Simulation summary

the reaction (CH3)3CNH2* → (CH3)3CNH* + H* on Mo(110) precovered with 3.6 N(CH3)2 per nm², 1.12 nm² cell
functional: rev-vdW-DF2
remark: this method missed its lab check on clean surfaces' barriers; the layer rearranges into a higher form than its reference, and a lower one may exist
activation barrier from the adsorbed reactant: 0.79 eV
energy of the transition state relative to the gas-phase reactant: 0.60 eV
energy of the transition state less that on the clean surface, both relative to the gas: 1.27 eV

bond-breaking step CH$_{2}$C(CH)N* → CH$_{2}$CN* + CH* on η2-CuAl(001) (b < c < a) terminated in Al/Cu
functional: r²SCAN+rVV10//rev-vdW-DF2
remark: the same calculation in rev-vdW-DF2 missed its lab check; the surface itself rearranges
activation barrier from the adsorbed reactant: 1.35 eV

the reaction Rh(cyclo[CCH2CH2CHCHCH2CH2CH])(acac)* → Rh(acac)* + cyclo[CCH2CH2CHCHCH2CH2CH]* on Rh(100), acac: acetylacetonate
functional: rev-vdW-DF2
remark: this method missed its lab check; a much lower path may exist; DFT didn't follow the whole path
activation barrier from the adsorbed reactant: 1.46 eV

dissociation of adsorbed Ni(CH$_{2}$CHCH$_{2}$)$_{2}$ into adsorbed Ni(CH$_{2}$CHCH$_{2}$)(CH$_{2}$CHCH) and adsorbed H on Ni-terminated δ-Ni$_{2}$Si(100), axes ordered b < a < c, at a CH$_{3}$ precoverage of 6.7 nm⁻², surface cell area 1.05 nm²
functional: rev-vdW-DF2
remark: this method missed its lab check on clean surfaces' barriers; the surface itself rearranges; the layer rearranges into a higher form than its reference, and a lower one may exist; getting through the layer probably has a higher barrier
activation barrier from the adsorbed reactant: 0.88 eV
energy of the transition state relative to the gas-phase reactant: 0.40 eV